Computed values

Crystal	Symmetry	Method	Result
Ti-Ta-Sn compound Ti3Ta3Sn2	R32, rhombohedral	r2SCAN meta-GGA	unscreened plasma frequency 3.18 eV; root-mean-square Fermi velocity 2.38 ×10⁵ m/s; electrical resistivity times electron MFP 12.8 ×10⁻¹⁶ Ω m²; minimum plasma energy ħω_p 3.13 eV; ħω_p (max) 3.20 eV; ρ0λ along the best axis 12.8 ×10⁻¹⁶ Ω m²
Pt-Cu-Zn compound PtCu6Zn2	C2/m, monoclinic	r2SCAN meta-GGA	shear modulus μ 50.3 GPa; Young's modulus 137 GPa; Poisson's ratio ν 0.36; crystallographic density Dx 10.6 g cm⁻³; bulk modulus 161 GPa; elastic anisotropy (universal index) 2.0
scandium osmium boride ScOs3B4	Cmcm, orthorhombic	r2SCAN meta-GGA	principal component of the electric field gradient at the scandium site 2.88 ×10²¹ V/m²; electric field gradient asymmetry η at the scandium nucleus 0.34; magnitude of the Sc quadrupole coupling constant 15.3 MHz; frequency of the uppermost Sc NQR line 3.24 MHz
zirconium titanium gold nitride ZrTiAuN	Cmcm, orthorhombic	r2SCAN meta-GGA	electronic density of states at the Fermi level N(EF) 0.31 per eV per atom
manganese platinum antimonide MnPt12Sb3	P4/mmm, tetragonal	r2SCAN meta-GGA	magnitude of the spin contribution to the manganese magnetic moment in the presence of SOC 4.22 Bohr magnetons
Ca-La-Ni-Pt compound Ca2LaNi2Pt7	R-3m, rhombohedral	r2SCAN meta-GGA	ΔHf -0.86 eV/atom
HfZrPd2Cu2In2	P-4m2, tetragonal	r2SCAN meta-GGA	electronic density of states at the Fermi level N(EF) 0.36 per eV per atom
BPSe4	P222, orthorhombic	r2SCAN+rVV10	first-neighbor distance r(B–Se) 2.07 Å; first-neighbor distance r(P–Se) 2.22 Å